Simulation summary

Crystal & Case & Theory & Remark & Dopant–vacancy pair binding energy, adjacent Pd vacancy, positive if attractive [eV] \\
\hline
Hf_Pd substitutional defect in amorphous Pd$_{80}$Si$_{20}$ & avg. over sites & RPBE on r²SCAN geometries & not checked against measurements; a learned potential made the glass; some hops differ from the host atom's; sites were chosen for an easy hop of the host's atom & -0.04 \\